First-principles data

non-crystalline InGaZnO4, Ga atom (bonded to 5 O at 1.90 to 2.00 Å), pristine, quenched model 2 by r2SCAN with semicore states (remark: such values missed their lab check; a learned potential made the glass; the sign means little, as η is near 1) => ⁷¹Ga quadrupole coupling C_Q (eQV_zz/h) 10.8 MHz